{"formula": "Na2SrZn2O4", "sg": "#12", "xc": "DFT (r2SCAN)", "electron density of states mass [m_e]": 0.41, "effective density of conduction states at 300 K [per cm³]": 6.5e+18, "distance to the next conduction band [eV]": 3.26, "hole mass [m_e]": 3.2, "hole density of states mass [m_e]": 4.7, "effective density of valence states at 300 K [per cm³]": 2.6e+20}
{"formula": "C12H14N2O5", "sg": "#2", "xc": "r2SCAN+rVV10", "electron density of states mass [m_e]": 11, "effective density of conduction states at 300 K [per cm³]": 8.9e+20, "distance to the next conduction band [eV]": 0.03, "hole mass [m_e]": 18, "hole density of states mass [m_e]": 8.9, "effective density of valence states at 300 K [per cm³]": 6.7e+20}
{"formula": "Rb2Pd3S4", "sg": "#70", "xc": "DFT (r2SCAN)", "electron density of states mass [m_e]": 4.3, "effective density of conduction states at 300 K [per cm³]": 2.2e+20, "distance to the next conduction band [eV]": 0.10, "hole mass [m_e]": 8.1, "hole density of states mass [m_e]": 8.7, "effective density of valence states at 300 K [per cm³]": 6.5e+20}
{"formula": "FrK3S2", "sg": "#26", "xc": "r2SCAN+rVV10", "electron density of states mass [m_e]": 0.30, "effective density of conduction states at 300 K [per cm³]": 4.2e+18, "distance to the next conduction band [eV]": 1.01, "hole mass [m_e]": 3.0, "hole density of states mass [m_e]": 2.6, "effective density of valence states at 300 K [per cm³]": 1.1e+20}